Calculated properties

HSEsol gives NaAlTe2 (I-42d) a calculated band gap of 3.11 eV.

r²SCAN gives ferric selenide (Cmcm) an energy of formation of -0.31 eV per atom.

HSE predicts that Ag2RuNbO6 (C2) has a calculated least direct gap of 2.24 eV and a density of 6.11 g/cm³.

r2SCAN+rVV10 predicts that RaTiS3 (C2221) has a density of 5.17 g/cm³ and a cohesive energy of 5.13 eV/atom.

r²SCAN gives LuRu2B2 (Fddd) a density of 9.53 g/cm³, a cohesive energy of 6.44 eV/atom and a states at Fermi level of 0.24 per eV per atom.

GGA-PBE gives CaHf2SnO6 (R-3) a volume of 17.1 Å³ per atom.

r²SCAN gives RbCr5Se8 (C2/m) a density of 5.25 g/cm³, an energy above competing phases of -19 meV/atom and a cohesive energy of 3.70 eV/atom.

GGA-PBE gives Y3Ga5 (Cmcm) a volume of 21.4 Å³ per atom.

HSE predicts that marcasite-type ruthenium ditelluride (Pnnm) has a calculated least direct gap of 1.72 eV.

r²SCAN gives Ag2AuIn6 (I4/mmm) a volume of 23.9 Å³ per atom.

r2SCAN+U gives spinel ZFO (Fd-3m) a net moment of 0.00 μB per atom.

r²SCAN gives LiCu3Si (P4/nmm) an energy of formation of -0.16 eV per atom.

HSEsol gives KAuS (Cmcm) an energy of formation of -0.80 eV per atom.

r2SCAN+rVV10 predicts that RbPd2I4 (Pmmm) has a net moment of 0.00 μB per atom.

r²SCAN gives GaCr4Se8 (F-43m) a net moment of 0.85 μB per atom.

a learned potential (on structures that it relaxed and DFT didn't) predicts that LiMn2AsO6 (P1) (ion: Li, by: vacancy, directions: 1) has a migration barrier for Li by vacancies along the easiest path, by a learned potential of 0.23 eV.